DFT results

Task: estimate the ωB97M-V/SMD//B3LYP-D4 result for the aqueous cleavage of the Ga-N bond of GaCl2(H2O)-NH2 (a cluster model of GaN) by OH⁻ (3 further explicit waters, etchant at 1 mol/L, hydrolysis) (remark: this method missed its lab check; the change with temperature is unreliable; the metal has fewer neighbors than in many solids, so may react far more easily than its film; the metal may hold too few waters; ωB97M-V's barriers on metals are below measured ones).
Answer: ΔG‡ at 80 °C (maximum rise in G from the reactants or any prior minimum) 26.0 kJ/mol and log10(k_Eyring/s⁻¹) per bond at 80 °C with 1 mol/L etchant 9.0

Q: What does ωB97M-V/SMD//B3LYP-D4 give for OH⁻ attack on a WO2(OH)-OWO2OH cluster representing WO3 with W–O bond rupture in aqueous medium (3 further explicit waters, etchant at 1 mol/L, hydrolysis) (remark: this method missed its lab check; the change with temperature is unreliable; the metal has fewer neighbors than in many solids, so may react far more easily than its film; the metal may hold too few waters; ωB97M-V's barriers on metals are below measured ones; forms with a further bridge, which can be much lower, were left out)?
A: The ΔG‡ at 80 °C (maximum rise in G from the reactants or any prior minimum) is 51.8 kJ/mol and the log10(k_Eyring/s⁻¹) per bond at 80 °C with 1 mol/L etchant is 5.2.

Task: estimate the ωB97M-V/SMD//B3LYP-D4 result for the aqueous oxidation of the Si-Si bond of Si(SiH3)2(OH)-SiH3 (a cluster model of silicon) by ClO⁻ (3 further explicit waters, etchant at 1 mol/L, multistep oxidation) (remark: this method missed its lab check; the change with temperature is unreliable).
Answer: ΔG‡ at 80 °C (maximum rise in G from the reactants or any prior minimum) 56.5 kJ/mol and log10(k_Eyring/s⁻¹) per bond at 80 °C with 1 mol/L etchant 4.5

Q: What does ωB97M-V/SMD//B3LYP-D4 give for aqueous Ge-O scission with the HF/H3O⁺ pair as the etchant (GeF3-OGe(OH)3 cluster for GeO2) (3 further explicit waters, etchant at 1 mol/L, its parts already together, associative path) (remark: this method missed its lab check; the change with temperature is unreliable)?
A: The ΔG‡ at 80 °C (maximum rise in G from the reactants or any prior minimum) is 43.1 kJ/mol and the log10 of the per-bond transition state theory rate in s⁻¹ at 80 °C with 1 M preformed etchant complex is 6.5.

Task: estimate the ωB97M-V/SMD//B3LYP-D4 result for OH⁻-induced Si–N bond scission at the SiF2-NH unit of the silicon nitride model ring SiF2NH(SiH2NH)2 in water (3 further explicit waters, etchant at 1 mol/L, associative path) (remark: this method missed its lab check; the change with temperature is unreliable; ωB97M-V's Si-N barriers are far below those from measured etch rates).
Answer: ΔG‡ at 80 °C (maximum rise in G from the reactants or any prior minimum) 64.8 kJ/mol and log10(k_Eyring/s⁻¹) per bond at 80 °C with 1 mol/L etchant 3.3

Task: estimate the ωB97M-V/SMD//B3LYP-D4 result for the aqueous oxidation of the Si-H bond of SiH(SiH3)2-H (a cluster model of silicon) by H2O2 with HCl (3 further explicit waters, etchant at 1 mol/L, its parts already together, one-step oxidation) (remark: this method missed its lab check; the change with temperature is unreliable; probably too high, as this functional overestimates saddles with a long O-O bond).
Answer: ΔG‡ at 80 °C (maximum rise in G from the reactants or any prior minimum) 149.2 kJ/mol and log10 of the per-bond transition state theory rate in s⁻¹ at 80 °C with 1 M preformed etchant complex -9.2

Task: estimate the ωB97M-V/SMD//B3LYP-D4 result for the reaction in which H2O2 in water oxidizes the germanium–silicon bond of the SiGe model cluster GeH(SiH3)F-SiH3 (3 further explicit waters, etchant at 1 mol/L, multistep oxidation) (remark: this method missed its lab check; the change with temperature is unreliable; ωB97M-V's barriers for Ge and SiGe are far above those from measured etch rates).
Answer: ΔG‡ at 80 °C (maximum rise in G from the reactants or any prior minimum) 110.3 kJ/mol and log10(k_Eyring/s⁻¹) per bond at 80 °C with 1 mol/L etchant -3.4

Task: estimate the ωB97M-V/SMD//B3LYP-D4 result for the aqueous cleavage of the Si-O bond of Si(NH2)3-OSiH3 (a cluster model of silicon oxynitride) by HF2⁻ (3 further explicit waters, etchant at 1 mol/L, associative path) (remark: this method missed its lab check; the change with temperature is unreliable; probably overstates the barrier, as another protonated group would leave first).
Answer: ΔG‡ at 80 °C (maximum rise in G from the reactants or any prior minimum) 84.5 kJ/mol and log10(k_Eyring/s⁻¹) per bond at 80 °C with 1 mol/L etchant 0.4

Task: estimate the ωB97M-V/SMD//B3LYP-D4 result for scission of the Si–N bond in a corner Si(NH2)-NH moiety of the Si4(NH)6 cage, a molecular model of silicon nitride with H substituents at the remaining corners, by aqueous OH⁻ (3 further explicit waters, etchant at 1 mol/L, associative path) (remark: this method missed its lab check; the change with temperature is unreliable; ωB97M-V's Si-N barriers are far below those from measured etch rates).
Answer: ΔG‡ at 80 °C (maximum rise in G from the reactants or any prior minimum) 62.6 kJ/mol and log10(k_Eyring/s⁻¹) per bond at 80 °C with 1 mol/L etchant 3.6

Q: What does ωB97M-V/SMD//B3LYP-D4 give for the reaction in which H2O2 in water oxidizes the gallium–antimony bond of the GaSb model cluster GaCl2(H2O)-SbH2 (3 further explicit waters, etchant at 1 mol/L, multistep oxidation) (remark: this method missed its lab check; the change with temperature is unreliable; B3LYP-D4 and ωB97M-V disagree, so the saddle may be misplaced; probably too high, as this functional overestimates saddles with a long O-O bond; the metal has fewer neighbors than in many solids, so may react far more easily than its film; the metal may hold too few waters; ωB97M-V's barriers on metals are below measured ones)?
A: The ΔG‡ at 80 °C (maximum rise in G from the reactants or any prior minimum) is 121.6 kJ/mol and the log10(k_Eyring/s⁻¹) per bond at 80 °C with 1 mol/L etchant is -5.1.

Task: estimate the ωB97M-V/SMD//B3LYP-D4 result for HF attack on a Si(OH)3-NHBH2 cluster representing SiBN with Si–N bond rupture in aqueous medium (3 further explicit waters, etchant at 1 mol/L, associative path) (remark: this method missed its lab check; the change with temperature is unreliable; ωB97M-V's Si-N barriers are far below those from measured etch rates).
Answer: ΔG‡ at 80 °C (maximum rise in G from the reactants or any prior minimum) 84.2 kJ/mol and log10(k_Eyring/s⁻¹) per bond at 80 °C with 1 mol/L etchant 0.4

Task: estimate the ωB97M-V/SMD//B3LYP-D4 result for the Ge–N bond-breaking step in wet etching of surface-oxidized germanium nitride by aqueous HF with H3O⁺ (Ge(OH)3-NH2 cluster) (3 further explicit waters, etchant at 1 mol/L, its parts already together, associative path) (remark: this method missed its lab check; the change with temperature is unreliable).
Answer: ΔG‡ at 80 °C (maximum rise in G from the reactants or any prior minimum) 53.1 kJ/mol and log10 of the per-bond transition state theory rate in s⁻¹ at 80 °C with 1 M preformed etchant complex 5.0

Task: estimate the ωB97M-V/SMD//B3LYP-D4 result for the cleavage of the Ga–N bond by aqueous Cl⁻ in the Ga(OH)2(H2O)-NHGa(OH)2(H2O) cluster model of GaN (3 further explicit waters, etchant at 1 mol/L, a path on which the metal first binds the new group) (remark: this method missed its lab check; the change with temperature is unreliable; the metal has fewer neighbors than in many solids, so may react far more easily than its film; the metal may hold too few waters; ωB97M-V's barriers on metals are below measured ones; forms with a further bridge, which can be much lower, were left out).
Answer: ΔG‡ at 80 °C (maximum rise in G from the reactants or any prior minimum) 53.8 kJ/mol and log10(k_Eyring/s⁻¹) per bond at 80 °C with 1 mol/L etchant 4.9

Q: What does ωB97M-V/SMD//B3LYP-D4 give for the aqueous oxidation of the Si-Si bond of Si(OSiH3)(SiH3)2-SiH3 (a cluster model of silicon under its native oxide) by peracetic acid (3 further explicit waters, etchant at 1 mol/L, multistep oxidation) (remark: this method missed its lab check; the change with temperature is unreliable)?
A: The ΔG‡ at 80 °C (maximum rise in G from the reactants or any prior minimum) is 107.4 kJ/mol and the log10(k_Eyring/s⁻¹) per bond at 80 °C with 1 mol/L etchant is -3.0.

Task: estimate the ωB97M-V/SMD//B3LYP-D4 result for HBr attack on a MoO2(OH)-OMoO2OH cluster representing MoO3 with Mo–O bond rupture in aqueous medium (3 further explicit waters, etchant at 1 mol/L, its parts already together, a path on which the metal first binds the new group) (remark: this method missed its lab check; the change with temperature is unreliable; the vibrations don't confirm a saddle; the metal has fewer neighbors than in many solids, so may react far more easily than its film; the metal may hold too few waters; ωB97M-V's barriers on metals are below measured ones; forms with a further bridge, which can be much lower, were left out).
Answer: ΔG‡ at 80 °C (maximum rise in G from the reactants or any prior minimum) 63.7 kJ/mol and log10 of the per-bond transition state theory rate in s⁻¹ at 80 °C with 1 M preformed etchant complex 3.4

Task: estimate the ωB97M-V/SMD//B3LYP-D4 result for the reaction in water of the HF2⁻ anion with the silicon nitride model compound Si(NHSiH3)F2-NHSiH3 to break the Si–N bond (3 further explicit waters, etchant at 1 mol/L, associative path) (remark: this method missed its lab check; the change with temperature is unreliable; ωB97M-V's Si-N barriers are far below those from measured etch rates).
Answer: ΔG‡ at 80 °C (maximum rise in G from the reactants or any prior minimum) 37.9 kJ/mol and log10(k_Eyring/s⁻¹) per bond at 80 °C with 1 mol/L etchant 7.3

Task: estimate the ωB97M-V/SMD//B3LYP-D4 result for HF2⁻ attack on a SiH(GeH3)(OH)-GeH3 cluster representing SiGe with Si–Ge bond rupture in aqueous medium (3 further explicit waters, etchant at 1 mol/L, associative path) (remark: this method missed its lab check; the change with temperature is unreliable; a lower path may exist; ωB97M-V's barriers for Ge and SiGe are far above those from measured etch rates).
Answer: ΔG‡ at 80 °C (maximum rise in G from the reactants or any prior minimum) 57.7 kJ/mol and log10(k_Eyring/s⁻¹) per bond at 80 °C with 1 mol/L etchant 4.3

Q: What does ωB97M-V/SMD//B3LYP-D4 give for the aqueous oxidation of the Si-Si bond of SiH-Si under the dimer of a nine-atom cage cut from Si(100) and capped with H (a cluster model of silicon) by HO2⁻ (3 further explicit waters, etchant at 1 mol/L, multistep oxidation) (remark: this method missed its lab check; the change with temperature is unreliable)?
A: The ΔG‡ at 80 °C (maximum rise in G from the reactants or any prior minimum) is 55.0 kJ/mol and the log10(k_Eyring/s⁻¹) per bond at 80 °C with 1 mol/L etchant is 4.7.

Task: estimate the ωB97M-V/SMD//B3LYP-D4 result for the aqueous cleavage of the Si-O bond of SiF2-O in the ring SiF2O(SiH2O)2 (a cluster model of strained SiO2) by water (helped by H3PO4) (3 further explicit waters, etchant at 1 mol/L, associative path) (remark: this method missed its lab check; the change with temperature is unreliable).
Answer: ΔG‡ at 80 °C (maximum rise in G from the reactants or any prior minimum) 61.6 kJ/mol, log10(k_Eyring/s⁻¹) per bond at 80 °C with 1 mol/L etchant 3.8, ΔG‡ at 160 °C (maximum rise in G from the reactants or any prior minimum) 78.6 kJ/mol and log10(k_Eyring/s⁻¹) per bond at 160 °C with 1 mol/L etchant 3.5

Task: estimate the ωB97M-V/SMD//B3LYP-D4 result for the aqueous cleavage of the Ga-O bond of Ga(OH)2(H2O)-OZn(OH)(H2O)2 (a cluster model of an oxide of In, Ga, Zn or Sn, such as IGZO or ITO) by HF with H3O⁺ (3 further explicit waters, etchant at 1 mol/L, its parts already together, a path on which the metal first binds the new group) (remark: this method missed its lab check; the change with temperature is unreliable; the metal has fewer neighbors than in many solids, so may react far more easily than its film; the metal may hold too few waters; ωB97M-V's barriers on metals are below measured ones; forms with a further bridge, which can be much lower, were left out).
Answer: ΔG‡ at 80 °C (maximum rise in G from the reactants or any prior minimum) 70.1 kJ/mol and log10 of the per-bond transition state theory rate in s⁻¹ at 80 °C with 1 M preformed etchant complex 2.5

Q: What does ωB97M-V/SMD//B3LYP-D4 give for N(CH3)4⁺-assisted Si–O cleavage by aqueous OH⁻ in the SiF3-OSiH3 model of SiO2 (3 further explicit waters, etchant at 1 mol/L, its parts already together, associative path) (remark: this method missed its lab check; the change with temperature is unreliable)?
A: The ΔG‡ at 80 °C (maximum rise in G from the reactants or any prior minimum) is 74.2 kJ/mol and the log10 of the per-bond transition state theory rate in s⁻¹ at 80 °C with 1 M preformed etchant complex is 1.9.

Q: What does ωB97M-V/SMD//B3LYP-D4 give for the aqueous cleavage of the Si-H bond of Si(OSiH3)3-H (a cluster model of silicon's native oxide) by HO2⁻ (keeping its O-O bond) (3 further explicit waters, etchant at 1 mol/L, associative path) (remark: this method missed its lab check; the change with temperature is unreliable)?
A: The ΔG‡ at 80 °C (maximum rise in G from the reactants or any prior minimum) is 61.0 kJ/mol and the log10(k_Eyring/s⁻¹) per bond at 80 °C with 1 mol/L etchant is 3.8.

Q: What does ωB97M-V/SMD//B3LYP-D4 give for H3PO4 attack on a Si(OH)2F-OSi(OH)3 cluster representing SiO2 with Si–O bond rupture in aqueous medium (3 further explicit waters, etchant at 1 mol/L, associative path) (remark: this method missed its lab check; the change with temperature is unreliable)?
A: The ΔG‡ at 80 °C (maximum rise in G from the reactants or any prior minimum) is 65.7 kJ/mol, the log10(k_Eyring/s⁻¹) per bond at 80 °C with 1 mol/L etchant is 3.2, the ΔG‡ at 160 °C (maximum rise in G from the reactants or any prior minimum) is 86.2 kJ/mol and the log10(k_Eyring/s⁻¹) per bond at 160 °C with 1 mol/L etchant is 2.6.

Q: What does ωB97M-V/SMD//B3LYP-D4 give for the aqueous cleavage of the Si-N bond of Si(OH)3-N(SiH3)2 (a cluster model of silicon nitride) by HO2⁻ (keeping its O-O bond) (3 further explicit waters, etchant at 1 mol/L, associative path) (remark: this method missed its lab check; the change with temperature is unreliable; ωB97M-V's Si-N barriers are far below those from measured etch rates)?
A: The ΔG‡ at 80 °C (maximum rise in G from the reactants or any prior minimum) is 69.6 kJ/mol and the log10(k_Eyring/s⁻¹) per bond at 80 °C with 1 mol/L etchant is 2.6.